DFT results

rhombohedral Sc<sub>4</sub>PtAu<sub>2</sub>Zn(11-20) (R-3m, no. 166), 9.4 Å film; HSE06; density of states within about 0.2 eV of the Fermi energy 0.632 states/eV per atom
Ca2RuH6 (Fm-3m), (111) surface, 4.1 Å film; HSE12s (remark: doubtful: it includes the strain energy of another functional's geometry); γ<sub>surf</sub> 0.56 J m⁻²
tetragonal KAuC<sub>2</sub>(110) (P4/mmm, no. 123), 6.0 Å film; TPSS (remark: doubtful: it includes the strain energy of another functional's geometry); γ<sub>surf</sub> 0.11 J m⁻²
rhombohedral BiNiF<sub>6</sub> (R-3, no. 148), Zn<sub>Ni</sub> center, 1 in 4; r²SCAN+rVV10 (remark: doubtful); electron spin polarization in an energy window around E<sub>F</sub> 19.42 %